Relaxed structures from a DFT study of these cases:
- an O vacancy with added NH near the interface of orthorhombic HfO2(100) on amorphous SiO2
- an O vacancy near the interface of orthorhombic HfO2(100) on amorphous SiO2

They can include metastable forms and reference structures, such as a clean host or a free molecule. Learned potentials proposed many of the starting structures, and made any amorphous part.

A periodic cell (HHf50NO173Si37, charge +4), relaxed in HSE06:
262
Lattice="11.2608 0 0 0.0512 11.2991 0 0 0 25.829" pbc="T T T"
O 9.609 7.883 0
O 11.15 10.157 0.043
O 2.817 5.952 0.122
O 6.705 0.983 0.169
O 4.905 7.607 0.202
O 9.256 1.796 0.277
O 0.299 6.668 0.304
O 7.211 8.766 0.273
O 2.429 10.855 0.392
O 4.833 4.035 0.466
Hf 2.408 1.747 0.913
Hf 9.07 3.999 0.916
Hf 1.057 4.863 0.909
Hf 11.234 8.481 1.149
Hf 3.518 9.217 1.058
Hf 4.589 5.817 1.2
Hf 6.799 10.595 1.263
Hf 10.419 0.516 1.42
Hf 5.882 2.683 1.353
Hf 8.172 7.278 1.373
O 4.219 1.488 1.804
O 10.86 3.595 1.848
O 8.753 10.607 1.778
O 6.519 6.076 1.874
O 1.827 8.338 1.902
O 7.684 3.212 2.424
O 2.025 3.288 2.447
O 5.319 9.969 2.433
O 0.937 0.988 2.473
O 9.881 7.798 2.529
O 3.27 5.47 2.639
O 8.848 5.483 2.561
O 4.144 7.797 2.624
O 10.99 10.088 2.689
O 6.476 0.91 2.755
O 0.736 6.006 2.935
O 7.478 8.531 2.993
O 9.774 1.516 3.135
O 5.32 3.808 3.095
O 3.009 10.578 3.059
Hf 4.585 0.405 3.576
Hf 0.273 2.719 3.583
Hf 7.027 4.968 3.595
Hf 2.409 7.196 3.557
Hf 9.229 9.547 3.668
Hf 5.619 8.456 3.925
Hf 7.937 1.695 4.007
Hf 3.436 3.935 3.958
Hf 10.268 6.164 3.957
Hf 1.248 10.731 3.974
O 3.498 1.838 4.514
O 10.325 4.108 4.536
O 5.819 6.393 4.477
O 1.252 8.643 4.512
O 8.104 10.945 4.581
O 9.553 7.955 5.012
O 5.052 10.22 5.049
O 0.516 1.177 5.078
O 7.3 3.436 5.07
O 2.762 5.685 5.074
O 1.682 3.421 5.206
O 8.44 5.68 5.165
O 3.931 7.951 5.232
O 10.666 10.226 5.316
O 6.186 1.175 5.358
O 4.663 4.115 5.738
O 0.174 6.399 5.72
O 6.934 8.694 5.667
O 9.144 1.892 5.809
O 2.443 10.934 5.762
Hf 2.315 1.681 6.241
Hf 9.09 3.948 6.225
Hf 4.584 6.193 6.182
Hf 0.078 8.474 6.226
Hf 6.847 10.721 6.238
Hf 8.111 7.275 6.482
Hf 10.326 0.494 6.638
Hf 5.865 2.748 6.631
Hf 1.389 4.999 6.565
Hf 3.652 9.541 6.564
O 6.409 6.084 7.1
O 1.922 8.418 7.121
O 10.901 3.886 7.205
O 4.133 1.619 7.254
O 8.6 10.704 7.299
O 3.167 5.534 7.629
O 9.852 7.84 7.587
O 0.844 1.027 7.679
O 7.638 3.321 7.738
O 5.426 10.092 7.704
O 8.774 5.543 7.768
O 4.303 7.836 7.806
O 2.002 3.277 7.872
O 10.964 10.091 7.949
O 6.503 1.061 8.057
O 7.509 8.335 8.242
O 0.818 6.151 8.328
O 5.308 3.849 8.42
O 3.09 10.629 8.408
O 9.744 1.669 8.521
Hf 6.953 5.099 8.82
Hf 2.527 7.306 8.751
Hf 0.192 2.779 8.876
Hf 9.095 9.56 8.917
Hf 4.709 0.509 8.961
Hf 10.21 6.244 9.031
Hf 3.49 3.885 9.191
Hf 5.72 8.532 9.16
Hf 1.226 10.745 9.171
Hf 7.874 1.877 9.366
O 5.69 6.478 9.684
O 1.348 8.684 9.683
O 3.565 1.884 9.924
O 10.409 4.269 9.898
O 2.797 5.683 10.148
O 9.702 7.958 10.094
O 0.561 1.183 10.274
O 8.412 5.857 10.316
O 8.482 11.284 10.258
O 5.22 10.208 10.424
O 1.701 3.36 10.527
O 7.272 3.621 10.452
O 3.886 8.033 10.477
O 7.408 9.076 10.546
O 10.802 10.21 10.557
O 6.196 1.266 10.668
O 0.1 6.458 10.996
O 2.588 10.959 11.034
O 4.624 4.224 11.053
O 9.158 2.243 11.278
Hf 0.2 8.442 11.341
Hf 4.471 6.256 11.407
Hf 10.149 0.568 11.522
Hf 9.027 4.271 11.527
Hf 1.332 5.047 11.49
Hf 2.326 1.558 11.586
Hf 8.259 7.525 11.575
Hf 6.811 10.801 11.653
Hf 3.553 9.452 11.964
Hf 5.889 2.998 12.142
O 6.403 6.567 12.057
O 1.822 8.61 12.352
O 10.931 4.083 12.494
O 4.117 1.686 12.677
O 2.622 6.115 12.68
O 9.752 8.439 12.66
O 0.676 0.646 12.772
O 8.861 5.952 12.913
O 9.115 10.896 12.936
O 7.093 8.765 13.013
O 4.986 10.555 13.046
O 4.56 7.796 13.108
O 6.496 1.184 13.207
O 7.458 4.02 13.181
O 1.998 3.645 13.306
Si 6.129 7.531 13.396
O 4.774 3.945 13.626
N 1.756 0.505 13.651
Si 5.007 0.741 13.722
Si 9.586 9.601 13.816
Si 0.447 4.028 13.907
O 2.272 10.489 13.914
Si 7.86 5.371 14.095
O 0.662 5.593 14.305
Si 2.133 6.363 14.259
O 11.147 9.61 14.278
Si 3.38 3.926 14.382
O 6.705 6.488 14.507
H 1.421 0.838 14.559
O 11.109 2.864 14.755
O 1.996 7.861 14.788
Si 1.364 9.35 14.848
O 3.114 5.382 15.073
O 8.659 9.419 15.095
O 4.723 0.936 15.302
O 2.964 2.744 15.403
O 8.695 5.141 15.449
O 0.221 0.557 15.914
Si 10.945 2.052 16.148
Si 4.122 2.085 16.341
O 1.401 9.702 16.417
O 9.389 1.948 16.468
O 9.541 7.447 16.486
O 5.09 3.368 16.554
Si 8.947 8.948 16.631
Si 9.341 5.873 16.782
O 10.724 5.105 17.11
Si 0.274 10.679 17.07
O 0.561 2.805 17.249
O 10.112 9.922 17.2
O 7.463 3.281 17.442
O 7.561 9.042 17.455
O 3.619 1.562 17.781
Si 8.658 2.327 17.869
Si 5.992 3.741 17.857
O 8.512 5.713 18.122
Si 11.06 3.905 18.169
O 6.002 5.297 18.298
O 0.573 0.131 18.44
O 8.149 0.978 18.554
O 9.737 3.161 18.747
O 5.5 2.788 19.048
Si 6.907 8.915 18.96
Si 7.285 5.903 19.135
O 5.29 8.958 19.157
Si 4.173 1.909 19.307
O 0.768 4.323 19.337
O 7.298 7.457 19.506
O 1.267 6.88 19.656
O 0.533 9.35 19.83
Si 8.339 0.146 19.928
O 7.535 10.092 19.852
Si 0.21 10.909 19.936
O 4.582 0.548 20.038
O 9.916 11.083 20.159
O 3.237 2.717 20.359
Si 1.198 5.441 20.386
O 7.473 5.057 20.485
Si 1.436 8.235 20.521
O 2.966 8.738 20.492
Si 4.568 8.755 20.616
O 2.658 5.154 20.97
O 0.922 0.387 21.102
O 7.916 1.096 21.129
O 5.087 4.326 21.245
O 5.084 7.409 21.347
Si 3.56 3.92 21.437
Si 4.627 0.186 21.627
O 0.159 5.497 21.622
O 5.027 9.924 21.637
Si 6.573 4.627 21.76
O 0.819 7.99 22.004
O 3.211 0.43 22.306
O 5.688 1.096 22.432
Si 7.181 1.7 22.396
O 7.203 3.302 22.399
Si 1.641 0.613 22.517
Si 0.342 6.631 22.765
O 6.462 5.802 22.864
Si 5.404 7.022 22.88
O 3.331 3.635 23.019
O 1.345 2.078 23.139
O 10.258 6.668 23.647
O 1.222 10.824 23.64
O 8.013 1.299 23.738
O 4.045 6.668 23.662
O 6.107 8.245 23.704
O 1.542 6.286 23.775
Si 2.484 2.776 24.091
Si 2.756 6.928 24.621
O 3.295 1.67 24.93
Si 7.883 1.815 25.232
Si 10.101 6.335 25.228
O 2.592 8.44 25.176
Si 5.842 8.647 25.215
Si 1.133 10.995 25.22
O 1.856 3.491 25.472
O 10.611 4.685 25.49
O 7.396 3.311 25.624
O 5.178 10.057 25.658
O 0.577 1.156 25.772
O 8.573 5.782 25.803

A periodic cell (HHf50NO173Si37, charge +3, net moment 1 μB), relaxed in HSE06:
262
Lattice="11.2608 0 0 0.0512 11.2991 0 0 0 25.829" pbc="T T T"
O 9.628 7.951 0.007
O 11.167 10.213 0.034
O 6.717 1.047 0.148
O 2.843 6.003 0.152
O 4.924 7.647 0.199
O 9.27 1.866 0.285
O 0.31 6.727 0.327
O 7.226 8.819 0.261
O 2.445 10.907 0.385
O 4.853 4.101 0.454
Hf 2.421 1.809 0.909
Hf 9.079 4.071 0.924
Hf 1.072 4.916 0.905
Hf 3.538 9.27 1.054
Hf 4.612 5.868 1.224
Hf 11.25 8.548 1.159
Hf 6.812 10.656 1.244
Hf 5.895 2.748 1.348
Hf 10.433 0.576 1.417
Hf 8.189 7.348 1.381
O 4.232 1.555 1.79
O 10.867 3.663 1.847
O 8.766 10.667 1.761
O 6.54 6.146 1.877
O 1.845 8.401 1.899
O 7.693 3.281 2.421
O 2.031 3.362 2.425
O 5.332 10.033 2.411
O 0.95 1.058 2.467
O 9.896 7.865 2.538
O 8.859 5.552 2.566
O 4.159 7.86 2.621
O 6.49 0.976 2.728
O 3.281 5.538 2.658
O 11.004 10.155 2.679
O 0.746 6.071 2.947
O 7.49 8.597 2.991
O 9.787 1.577 3.128
O 5.326 3.889 3.078
O 3.023 10.642 3.05
Hf 4.604 0.473 3.574
Hf 0.282 2.79 3.581
Hf 7.036 5.042 3.603
Hf 2.421 7.258 3.563
Hf 9.245 9.615 3.676
Hf 5.634 8.523 3.923
Hf 7.945 1.757 3.998
Hf 3.438 4.004 3.967
Hf 10.275 6.235 3.969
Hf 1.265 10.797 3.969
O 3.488 1.906 4.483
O 10.32 4.173 4.53
O 5.823 6.46 4.476
O 1.261 8.706 4.506
O 8.1 11.01 4.553
O 9.554 8.028 5.025
O 5.06 10.279 5.024
O 0.52 1.246 5.074
O 7.309 3.504 5.06
O 2.756 5.756 5.091
O 1.681 3.492 5.193
O 8.442 5.761 5.178
O 3.939 8.011 5.223
O 6.182 1.242 5.308
O 10.682 10.294 5.289
O 4.673 4.196 5.718
O 0.166 6.457 5.727
O 6.938 8.756 5.673
O 9.144 1.955 5.806
O 2.443 10.995 5.751
Hf 2.311 1.746 6.238
Hf 9.093 4.02 6.226
Hf 4.582 6.271 6.198
Hf 0.093 8.54 6.223
Hf 6.851 10.794 6.237
Hf 8.104 7.353 6.517
Hf 10.344 0.559 6.624
Hf 5.865 2.815 6.598
Hf 1.384 5.064 6.584
Hf 3.65 9.59 6.559
O 6.411 6.177 7.105
O 1.93 8.447 7.11
O 4.143 1.68 7.17
O 10.9 3.905 7.197
O 8.646 10.744 7.228
O 3.169 5.591 7.64
O 9.866 7.897 7.603
O 5.409 10.145 7.645
O 0.855 1.083 7.704
O 7.644 3.378 7.722
O 2.006 3.332 7.847
O 8.767 5.61 7.777
O 4.293 7.894 7.819
O 11.019 10.132 7.889
O 6.519 1.097 7.96
O 0.797 6.189 8.339
O 7.52 8.469 8.311
O 5.307 3.905 8.386
O 3.079 10.682 8.384
O 9.755 1.66 8.546
Hf 6.943 5.169 8.84
Hf 2.526 7.369 8.785
Hf 4.727 0.561 8.884
Hf 0.2 2.82 8.877
Hf 9.207 9.614 8.855
Hf 10.182 6.302 9.074
Hf 3.488 3.976 9.178
Hf 5.7 8.608 9.218
Hf 1.256 10.765 9.208
Hf 7.846 1.938 9.305
O 5.684 6.526 9.69
O 1.292 8.711 9.661
O 3.564 1.927 9.827
O 10.344 4.275 9.852
O 9.607 8.017 10.136
O 8.344 11.212 10.113
O 2.756 5.749 10.156
O 8.4 5.885 10.339
O 5.226 10.375 10.278
O 0.54 1.213 10.368
O 7.222 3.698 10.412
O 1.687 3.432 10.466
O 3.895 8.107 10.519
O 10.756 10.228 10.48
O 6.166 1.38 10.592
O 7.095 8.949 10.846
O 4.562 4.226 11.037
O 0.036 6.455 11.002
O 2.507 10.926 11.068
O 8.978 2.222 11.178
Hf 10.005 0.574 11.405
Hf 4.452 6.317 11.408
Hf 0.14 8.452 11.357
Hf 2.375 1.616 11.473
Hf 9.001 4.263 11.497
Hf 1.315 5.082 11.522
Hf 6.75 10.887 11.569
Hf 8.196 7.496 11.715
Hf 5.899 3.025 12.1
O 6.365 6.348 12.125
Hf 3.44 9.463 12.221
O 1.791 8.391 12.298
O 10.908 3.905 12.402
O 3.94 1.466 12.745
O 2.701 6.011 12.694
O 9.786 8.371 12.715
O 9.002 10.764 12.778
O 8.836 5.839 12.946
O 5.172 10.472 13.019
O 11.102 0.857 13.11
O 6.423 1.229 13.123
N 1.123 1.006 13.206
O 7.501 3.866 13.179
O 4.585 7.684 13.161
O 1.988 3.55 13.25
O 7.238 8.34 13.371
Si 6.107 7.244 13.526
O 4.727 3.768 13.61
Si 5.004 0.655 13.722
Si 0.418 3.904 13.818
Si 9.7 9.632 13.78
O 0.628 5.508 14.043
O 2.698 10.049 14.011
Si 7.863 5.199 14.128
O 0.053 9.644 14.114
H 1.403 0.822 14.172
Si 2.111 6.237 14.238
Si 3.328 3.776 14.356
O 6.565 6.096 14.596
O 1.871 7.659 14.849
Si 1.529 9.258 14.784
O 11.098 2.93 14.869
O 3.01 5.201 15.083
O 8.852 9.579 15.124
O 4.811 0.871 15.314
O 2.936 2.575 15.367
O 8.774 5.062 15.445
O 0.296 0.527 15.94
Si 10.98 1.996 16.188
Si 4.129 2.001 16.315
O 9.544 7.444 16.409
O 1.452 9.61 16.363
O 9.416 1.85 16.5
O 5.029 3.345 16.51
Si 9.047 8.979 16.622
Si 9.384 5.871 16.742
Si 0.399 10.614 17.047
O 10.768 5.124 17.118
O 0.539 2.759 17.334
O 7.437 3.275 17.307
O 10.23 9.872 17.278
O 7.644 9.078 17.434
O 3.662 1.507 17.779
Si 8.615 2.332 17.822
Si 5.978 3.748 17.766
O 8.528 5.727 18.071
Si 11.027 3.906 18.178
O 6.012 5.306 18.208
O 0.806 0.001 18.429
O 8.01 1.053 18.57
O 9.659 3.204 18.709
Si 6.975 8.944 18.932
O 5.511 2.832 19
Si 7.285 5.91 19.059
O 5.358 9.041 19.155
Si 4.211 1.922 19.283
O 0.69 4.338 19.381
O 7.29 7.458 19.45
O 1.247 6.911 19.675
O 7.668 10.074 19.846
Si 8.373 0.192 19.889
Si 0.273 10.938 19.904
O 9.944 0.001 19.958
O 0.442 9.354 19.994
O 4.66 0.597 20.056
O 3.252 2.729 20.322
O 7.46 5.07 20.417
Si 1.172 5.465 20.393
O 2.982 8.791 20.4
Si 1.46 8.26 20.544
Si 4.586 8.808 20.583
O 2.645 5.161 20.938
O 0.95 0.426 21.093
O 7.973 1.046 21.171
O 5.081 4.354 21.206
O 5.071 7.456 21.329
Si 3.558 3.934 21.4
Si 4.657 0.227 21.64
O 5.014 9.956 21.643
Si 6.573 4.649 21.701
O 0.168 5.529 21.659
O 0.975 7.978 22.069
O 3.237 0.5 22.301
O 7.215 3.321 22.328
Si 7.219 1.72 22.388
Si 1.662 0.661 22.506
O 5.731 1.107 22.462
O 6.468 5.829 22.805
Si 0.401 6.646 22.804
Si 5.41 7.051 22.854
O 3.342 3.66 22.988
O 1.351 2.123 23.131
O 1.249 10.874 23.634
O 8.059 1.378 23.741
O 4.06 6.693 23.654
O 10.304 6.747 23.663
O 6.122 8.261 23.695
O 1.568 6.252 23.835
Si 2.492 2.825 24.077
Si 2.786 6.954 24.634
O 3.303 1.723 24.923
Si 7.903 1.885 25.233
Si 10.121 6.402 25.239
O 2.615 8.473 25.166
Si 5.857 8.683 25.203
Si 1.151 11.051 25.214
O 1.869 3.548 25.456
O 10.622 4.747 25.489
O 7.412 3.38 25.62
O 5.193 10.097 25.632
O 0.592 1.211 25.765
O 8.589 5.853 25.805

A periodic cell (HHf50NO173Si37, charge +3, net moment 1 μB), relaxed in HSE06:
262
Lattice="11.2608 0 0 0.0512 11.2991 0 0 0 25.829" pbc="T T T"
O 9.624 7.948 0
O 11.162 10.213 0.029
O 6.713 1.047 0.143
O 2.836 6.005 0.14
O 4.92 7.653 0.198
O 9.266 1.862 0.276
O 0.307 6.726 0.315
O 7.223 8.821 0.26
O 4.851 4.104 0.447
O 2.439 10.909 0.381
Hf 2.417 1.807 0.906
Hf 9.075 4.068 0.915
Hf 1.069 4.916 0.901
Hf 3.534 9.277 1.057
Hf 4.606 5.871 1.215
Hf 11.247 8.545 1.151
Hf 6.81 10.658 1.24
Hf 5.891 2.748 1.339
Hf 10.429 0.575 1.411
Hf 8.186 7.346 1.375
O 4.23 1.554 1.784
O 10.863 3.66 1.84
O 8.763 10.666 1.757
O 6.535 6.144 1.87
O 1.841 8.398 1.894
O 7.689 3.279 2.412
O 2.027 3.361 2.42
O 5.331 10.031 2.407
O 0.947 1.056 2.462
O 9.894 7.863 2.53
O 3.276 5.535 2.647
O 8.855 5.55 2.559
O 4.155 7.858 2.618
O 6.487 0.976 2.721
O 11.002 10.152 2.672
O 0.741 6.068 2.939
O 7.489 8.592 2.987
O 3.022 10.638 3.038
O 9.784 1.576 3.122
O 5.323 3.885 3.072
Hf 4.602 0.471 3.568
Hf 0.279 2.788 3.574
Hf 7.033 5.04 3.595
Hf 2.418 7.254 3.557
Hf 9.243 9.612 3.67
Hf 5.632 8.52 3.917
Hf 7.943 1.755 3.991
Hf 3.435 4.002 3.959
Hf 10.271 6.232 3.963
Hf 1.263 10.794 3.961
O 3.482 1.904 4.471
O 10.317 4.17 4.524
O 5.821 6.456 4.471
O 1.26 8.704 4.499
O 8.098 11.008 4.546
O 9.552 8.025 5.019
O 5.058 10.276 5.016
O 0.518 1.244 5.065
O 7.307 3.502 5.054
O 2.755 5.753 5.084
O 1.677 3.491 5.186
O 8.439 5.757 5.172
O 3.939 8.007 5.218
O 6.178 1.24 5.297
O 10.679 10.292 5.279
O 4.67 4.192 5.711
O 0.164 6.454 5.72
O 6.936 8.753 5.666
O 2.442 10.993 5.741
O 9.141 1.953 5.801
Hf 2.309 1.745 6.229
Hf 9.091 4.017 6.221
Hf 4.581 6.267 6.191
Hf 0.091 8.537 6.216
Hf 6.849 10.792 6.229
Hf 8.099 7.35 6.511
Hf 10.343 0.556 6.615
Hf 5.867 2.814 6.588
Hf 1.381 5.062 6.578
Hf 3.647 9.587 6.551
O 6.407 6.172 7.102
O 1.929 8.441 7.102
O 4.145 1.675 7.151
O 10.896 3.904 7.194
O 8.646 10.738 7.22
O 3.168 5.588 7.634
O 9.864 7.893 7.596
O 5.405 10.143 7.632
O 0.852 1.083 7.694
O 7.645 3.374 7.72
O 2.003 3.331 7.838
O 8.761 5.607 7.773
O 4.29 7.891 7.815
O 6.524 1.094 7.945
O 11.025 10.127 7.872
O 0.795 6.188 8.333
O 7.515 8.465 8.303
O 5.306 3.899 8.379
O 3.076 10.682 8.374
O 9.753 1.649 8.549
Hf 6.939 5.163 8.839
Hf 2.527 7.368 8.78
Hf 9.209 9.607 8.839
Hf 4.728 0.564 8.863
Hf 0.199 2.815 8.874
Hf 10.179 6.287 9.068
Hf 3.485 3.98 9.167
Hf 5.696 8.602 9.211
Hf 1.258 10.769 9.197
Hf 7.842 1.937 9.305
O 5.679 6.521 9.689
O 1.301 8.717 9.655
O 3.553 1.927 9.792
O 10.339 4.266 9.848
O 2.757 5.75 10.15
O 9.594 8.005 10.124
O 8.333 11.205 10.12
O 8.397 5.873 10.34
O 5.222 10.373 10.252
O 0.547 1.206 10.355
O 7.219 3.69 10.413
O 10.741 10.217 10.44
O 1.689 3.431 10.46
O 3.889 8.105 10.525
O 6.15 1.378 10.567
O 7.089 8.947 10.838
O 4.551 4.224 11.031
O 0.037 6.45 10.989
O 2.518 10.938 11.085
O 8.985 2.218 11.181
Hf 0.128 8.445 11.328
Hf 10.011 0.562 11.377
Hf 4.447 6.319 11.411
Hf 2.405 1.625 11.461
Hf 9.002 4.255 11.505
Hf 1.323 5.084 11.518
Hf 6.718 10.889 11.538
Hf 8.189 7.489 11.705
Hf 5.881 3.025 12.103
O 6.36 6.356 12.125
Hf 3.413 9.457 12.25
O 1.747 8.414 12.313
O 10.923 3.921 12.407
O 4.028 1.55 12.693
O 2.68 6.055 12.69
O 9.788 8.362 12.706
O 9.097 10.79 12.825
O 8.834 5.841 12.947
O 5.143 10.499 13.001
N 0.007 0.78 13.113
O 1.22 1.188 13.132
O 6.462 1.216 13.108
O 2.017 3.61 13.248
O 7.499 3.869 13.181
O 4.584 7.695 13.166
O 7.236 8.355 13.354
Si 6.108 7.256 13.524
O 4.752 3.834 13.611
Si 5.025 0.682 13.705
Si 0.444 3.917 13.82
Si 9.696 9.59 13.797
O 2.692 10.046 14.03
H 11.012 0.534 14.07
Si 7.861 5.201 14.13
O 0.626 5.517 14.083
Si 2.103 6.267 14.247
O 11.292 9.626 14.189
Si 3.351 3.829 14.357
O 6.574 6.115 14.597
O 11.104 2.921 14.845
Si 1.53 9.279 14.828
O 1.862 7.679 14.881
O 3.038 5.256 15.08
O 8.819 9.545 15.123
O 4.816 0.904 15.291
O 2.963 2.638 15.372
O 8.763 5.057 15.454
O 0.229 0.53 15.927
Si 10.999 2.03 16.192
Si 4.142 2.029 16.308
O 9.539 7.433 16.419
O 1.45 9.65 16.404
O 9.431 1.923 16.498
O 5.073 3.349 16.523
Si 9.026 8.961 16.625
Si 9.379 5.86 16.752
O 10.767 5.119 17.124
Si 0.356 10.633 17.053
O 0.58 2.781 17.323
O 10.2 9.867 17.278
O 7.464 3.29 17.376
O 7.623 9.06 17.437
O 3.665 1.526 17.769
Si 8.651 2.344 17.849
Si 5.993 3.748 17.8
O 8.534 5.725 18.09
Si 11.059 3.912 18.185
O 6.015 5.306 18.243
O 0.71 0.075 18.424
O 8.085 1.028 18.559
O 9.71 3.193 18.742
Si 6.962 8.936 18.936
O 5.517 2.819 19.02
Si 7.295 5.911 19.083
O 5.346 9.021 19.152
Si 4.204 1.923 19.282
O 0.737 4.344 19.375
O 7.299 7.46 19.47
O 1.272 6.914 19.67
O 7.632 10.082 19.844
Si 8.367 0.18 19.904
O 0.49 9.366 19.924
Si 0.259 10.944 19.912
O 4.632 0.587 20.05
O 9.973 11.231 20.07
O 3.255 2.737 20.327
O 7.478 5.073 20.442
Si 1.196 5.473 20.394
O 2.991 8.791 20.434
Si 1.467 8.268 20.533
Si 4.594 8.804 20.593
O 2.663 5.173 20.955
O 0.963 0.427 21.085
O 7.934 1.076 21.145
O 5.093 4.354 21.214
O 5.084 7.452 21.335
Si 3.57 3.938 21.406
Si 4.653 0.224 21.636
O 0.175 5.537 21.646
O 5.037 9.958 21.64
Si 6.581 4.654 21.72
O 0.928 8.004 22.044
O 3.236 0.479 22.31
Si 7.205 1.727 22.389
O 7.218 3.328 22.357
Si 1.663 0.658 22.505
O 5.714 1.121 22.456
O 6.471 5.832 22.825
Si 0.387 6.663 22.789
Si 5.414 7.054 22.863
O 3.351 3.661 22.993
O 1.357 2.122 23.125
O 1.237 10.874 23.63
O 8.05 1.362 23.733
O 4.06 6.7 23.657
O 10.293 6.742 23.653
O 6.123 8.268 23.697
O 1.564 6.285 23.814
Si 2.496 2.824 24.076
Si 2.781 6.966 24.629
O 3.304 1.721 24.922
Si 7.9 1.88 25.224
Si 10.117 6.399 25.231
O 2.612 8.483 25.166
Si 5.853 8.688 25.204
Si 1.145 11.051 25.209
O 1.867 3.548 25.452
O 10.619 4.746 25.482
O 7.41 3.376 25.61
O 5.189 10.102 25.632
O 0.587 1.212 25.759
O 8.586 5.85 25.799
